First-principles data

Calculations on Cs2SrF4 (I4/mmm) (+1% biaxial strain in the (001) plane) with PBEsol+D3(BJ) yield an E_strain of 1.351 meV per atom and a mean biaxial stress (tension positive) of 0.955 GPa.

With DFT (LDA), we obtain for Cu2ZnSnS4 (I-4) (+1.2% biaxial strain in the (001) plane) an E_strain of 1.406 meV per atom and a mean biaxial stress (tension positive) of 1.065 GPa.

With DFT (LDA), we obtain for SrPdO3 (C2/m) (+2% biaxial strain in the (010) plane) an E_strain of 7.492 meV per atom and a mean biaxial stress (tension positive) of 4.490 GPa.

Calculations on CsY2TlSe4 (P-6m2) (-0.5% uniaxial strain along [0001]) with MS-B86bl yield an E_strain of 0.159 meV per atom and a longitudinal stress in uniaxial tension (+) or compression (−) of -0.285 GPa.

With DFT-r2SCAN, we obtain for Al2PAsO8 (Cmmm) (+2.4% shear strain between [001] and [100]) an E_strain of 3.767 meV per atom and a τ_shear of 5.926 GPa.

With DFT-r2SCAN, we obtain for Hg2STe (P-4m2) (+2% biaxial strain in the (001) plane) an E_strain of 2.910 meV per atom and a mean biaxial stress (tension positive) of 0.742 GPa.

Calculations on CsIrTe2 (R-3m) (+0.75% uniaxial strain along [0001]) with r²SCAN+D3(BJ)-ATM yield an E_strain of 0.275 meV per atom and a longitudinal stress in uniaxial tension (+) or compression (−) of 0.385 GPa.

With DFT-r2SCAN, we obtain for LaNbO4 (lanthanum orthoniobate) (I41/a) (+3% uniaxial strain along [001]) an E_strain of 4.967 meV per atom and a longitudinal stress in uniaxial tension (+) or compression (−) of 3.701 GPa.